KHClI (space group Pm) was studied in SCAN+rVV10 (remark: doubtful), where its harmonic mean of the directional hole effective masses equals 1.372 m₀.

O6 Se1 Sr1 Zr1 (space group P312) was studied in r2SCAN, where its harmonic mean of the directional hole effective masses equals 4.771 m₀.

Cu2 O6 Si1 Sn1 (space group Pmm2) was studied in LDA+U (remark: not the ground state), where its harmonic mean of the directional hole effective masses equals 1.672 m₀ and its largest atomic spin magnetic moment equals 0.662 Bohr magnetons.

Within HLE16, Cd1 Ga2 O6 Si1 (space group R3) (remark: doubtful) is found to have a harmonic mean of the directional hole effective masses of 3.102 m₀.

Within r2SCAN, Bi2 Mg2 O7 (space group C2/m) (remark: doubtful) is found to have a harmonic mean of the directional hole effective masses of 1.520 m₀.

Sb2S2Se (space group R-3m) was studied in rVV10 (remark: doubtful: the gap is so narrow that the bands may be inverted), where its harmonic mean of the directional hole effective masses equals 0.351 m₀.

Ca1 Na1 P1 (space group F-43m) was studied in MS0 (remark: doubtful), where its harmonic mean of the directional hole effective masses equals 3.337 m₀.

Within LDA, Na2PtI2Br4 (space group P-1) is found to have a harmonic mean of the directional hole effective masses of 0.677 m₀, a ΔE_mix vs. R-3 Na2PtI6 and R-3 Na2PtBr6 of 5.979 meV/atom and a maximum zone-centre vibrational frequency of the computational cell of 233.4 1/cm.

K2 Rb1 Sc3 Se6 (space group Cm) was studied in AK13 (remark: doubtful), where its harmonic mean of the directional hole effective masses equals 0.640 m₀.

Sr4ZnCdAs4 (space group Cm) was studied in PBEsol, where its harmonic mean of the directional hole effective masses equals 0.218 m₀, its G_VRH equals 26.66 GPa, its E_Hill equals 66.76 GPa, its Poisson's ratio (Voigt–Reuss–Hill average) equals 0.252 and its vL (polycrystal) equals 3.986 km/s.

Cu2 Mg1 S4 Si1 (space group I-42m) was studied in optB88-vdW, where its harmonic mean of the directional hole effective masses equals 0.677 m₀.

Within r2SCAN, Au2ZnSiSe4 (space group I-4) (remark: doubtful: the gap is so narrow that the bands may be inverted) is found to have a harmonic mean of the directional hole effective masses of 0.134 m₀.